Calculated properties

Compound & System & Method & Remark & Result \\
\hline
gaseous Ga(NH2)2 & name: diamidogallium & CCSD(T)//ωB97X-D3(BJ) & not checked against measurements & VIE 7.84 eV; adiabatic ionization potential 6.64 eV; VEA 1.08 eV; electron affinity (adiabatic) 1.50 eV; vertical detachment energy of the anion 1.86 eV \\
gaseous FeCl & name: iron monochloride & CCSD(T)//ωB97X-D3(BJ) & not checked against measurements; a ground state's spin is unsure & VIE 8.16 eV; adiabatic ionization potential 8.01 eV; VEA 1.60 eV; electron affinity (adiabatic) 1.64 eV \\
gaseous SiH & name: silylidyne radical & PBE0-D3(BJ)//ωB97X-D3(BJ) & not checked against measurements & VIE 8.07 eV; VEA 1.33 eV; vertical detachment energy of the anion 1.34 eV \\
gaseous Rh(N2) & name: (dinitrogen)rhodium & ωB97M-V//ωB97X-D3(BJ) & not checked against measurements & VIE 7.36 eV; adiabatic ionization potential 7.20 eV \\